DFT results

r²SCAN+rVV10 gives an F atom (bonded to Ti of the surface) of the adsorbed product of the step MoF6 → MoF5* + F* on bare TiN(100) (coverage 0.86 per nm²) (remark: the program warned about the relaxation's electronic state; may be in another magnetic state; the product may have lower forms) a F(adsorbate)-Ti(surface) bond distance of 1.78 Å and a vertical distance above the highest heavy atom of the adsorbate-free surface of 2.0 Å. r²SCAN+rVV10 gives an F atom (bonded to Ti, and to Al of the surface; one of 3 alike) of intact adsorbed TiF4 on clean NiAl(110) (θ = 1.08 nm⁻²) a bonded F–Ti distance of 1.98 Å, a F(adsorbate)-Al(surface) bond distance of 1.88 Å and a vertical distance above the highest heavy atom of the adsorbate-free surface of 2.0 Å. r²SCAN+rVV10 predicts that an F atom (bonded to Ti) of intact adsorbed TiF4 on bare Rh(111) slab (θ = 1.01 nm⁻²) has a bonded F–Ti distance of 1.76 Å and a vertical distance above the highest heavy atom of the adsorbate-free surface of 3.5 Å. r²SCAN+rVV10 gives an F atom (bonded to Ti; accepting an H bond from N; one of 2 alike) of intact adsorbed TiF4 on NH$_2$- and NH-covered beta-phase Si$_3$N$_4$(0001) (6.0 and 6.0 per nm², respectively) (θ = 0.67 nm⁻²) a bonded F–Ti distance of 1.79 Å, an acceptor···H separation in the H bond accepted from N–H of 2.17 Å and a vertical distance above the highest heavy atom of the adsorbate-free surface of 2.2 Å. r²SCAN+rVV10 gives an F atom (bonded to Ti of the surface; one of 2 alike) of reacted F2 (split into 2 × F (on Ti)) on TiSi$_2$(001) (Strukturbericht C54, clean surface) (θ = 0.64 nm⁻²) (remark: the thin slab distorts; the surface is metastable, as it has a lower form; other products may be lower) a F(adsorbate)-Ti(surface) bond distance of 1.80 Å and a vertical distance above the highest heavy atom of the adsorbate-free surface of 1.9 Å.